According to GGA-PBEsol, alpha-Ti in P63/mmc has a density of states within about 0.2 eV of the Fermi energy of 1.065 states/eV per atom and an average vF of 2.750 10⁵ m/s. At the PW91 level, the (11-20) LiSn2As2 surface in R-3m (8.0 Å thick film) shows a density of states within about 0.2 eV of the Fermi energy of 0.298 states/eV per atom. Measurements on Nb (Im-3m) find a mean surface energy of 2.1 J/m² (high temperature, printed temperature unit doubtful). According to PET-OMat-S (machine-learned potential), the (110) Nb surface (14.0 Å thick film) has a γ_surf of 1.98 J/m². According to rev-vdW-DF2, a sheet of ZrPtS2Se2 in Pm (1 layer) (remark: doubtful) has an ionization potential (IP) of 5.56 eV. At the GGA-PBE level, the (010) ordered GaP0.25As0.5Sb0.25 surface in Cm (8.2 Å thick film) shows a γ_surf of 0.51 J/m². According to AM05, rock-salt YP in Fm-3m has a B0 of 90 GPa. At the r²SCAN+D4 level, the (100) CaN2 surface in I4/mmm (5.3 Å thick film) (remark: doubtful: it includes the strain energy of another functional's geometry) shows a γ_surf of 0.83 J/m². At the HSE level, a slab cut parallel to the (110) plane of EuO (with a thickness of about 9 Å) shows a calculated band gap of 0.00 eV. At the PET-OMat-S (machine-learned potential) level, Cu substituting for Fe in FeI2 in P-3m1 (1 in 8) (remark: doubtful: it includes the strain energy of another functional's geometry) shows an energy of substitution of -0.20 eV. According to r²SCAN+rVV10, an atomically thin sheet of Ga3P3H2 in R3m (N = 2 layers) (remark: doubtful) has an ionization potential (IP) of 2.73 eV. At the GGA-PBEsol level, Si substituting for C in Mo3Al2C in P4132 (1 in 4) shows an a-axis lattice constant of 6.932 Å, a mean distance between the dopant and its 6 nearest neighbours of 2.396 Å and a volumetric strain based on volume per atom of 4.765 %. At the MACE-MPA-0+D3(BJ) (machine-learned potential) level, the point defect Hg(Al) in ordered Sc0.5Al0.5N in R-3m (substituted fraction x = 1/8) shows an energy of substitution of 6.85 eV. According to r²SCAN, the point defect O(N) (site 3 of 4) in Hf2NbCN2 in Pmm2 (with 25% oxygen) (remark: doubtful: the average over energy may be far from the value at the Fermi level itself, and can even change the other way) has a density of states within about 0.4 eV of the Fermi energy of 0.305 states/eV per atom. According to r²SCAN, the point defect B(Si) in MgZnSiO4 in Imma (substituted fraction x = 1/8) has an a-axis lattice constant of 5.754 Å, a cell length b of 5.765 Å, a cell length c of 8.272 Å, a mean distance between the dopant and its 6 nearest neighbours of 1.853 Å and a volumetric strain based on volume per atom of 0.123 %. According to BLYP, the point defect In(Mg) in antifluorite Mg2Pb (substituted fraction x = 1/16) (remark: doubtful: it includes the strain energy of another functional's geometry) has an energy of substitution of 0.71 eV. According to PET-OMAD-S (machine-learned potential), Al3GaO6 in Cm has an arithmetic mean of the Voigt and Reuss shear moduli of 94.42 GPa, an E_VRH of 240.9 GPa and an enthalpy of mixing ΔH_mix from the C2/m end members Ga2O3 and Al2O3 of 15.64 meV/atom. At the r²SCAN level, the (010) surface of Ga2AlAs3 in Imm2 (12.1 Å film) shows an electron affinity χ of 4.15 eV. According to DFT-LDA, the point defect Cd(Ca) in cubic perovskite CsCaCl3 in Pm-3m (substituted fraction x = 1/7) has an a-axis lattice constant of 5.226 Å, a mean distance between the dopant and its 6 nearest neighbours of 2.564 Å and a volumetric strain based on volume per atom of -1.061 %. According to GGA-PBE, Au2AgPd5In2 in Pm (remark: doubtful: it includes the strain energy of another functional's geometry) has an enthalpy of mixing ΔH_mix from the R3m end members AuAg3In and AuPd3In of -38.70 meV/atom. At the rev-vdW-DF2 level, an atomically thin sheet of PbNiI4 in C2/m (N = 2 layers) (remark: doubtful) shows a conduction-band effective mass of 1.24 m0. At the DFT-LDA level, the (010) TlBS3 surface in P2_1/c (5.9 Å thick film) shows an electron affinity χ of 2.93 eV. At the r²SCAN level, the point defect Ti(Hf) in HfTe2 in Fd-3m (substituted fraction x = 1/16) shows an a-axis lattice constant of 11.51 Å, a mean distance between the dopant and its 6 nearest neighbours of 2.822 Å and a volumetric strain based on volume per atom of -0.877 %. At the GGA-PBE level, the (010) surface of TiNiAl4 in Amm2 (7.8 Å film) shows an E_vac − EF of 4.23 eV. According to GGA-PBE, the point defect Vac(In)⁰ (site 2 of 2) in InAl2N3 in Cm (relative to the pure elements, supercell of 36 atoms) (remark: doubtful) has an E_f of 5.73 eV.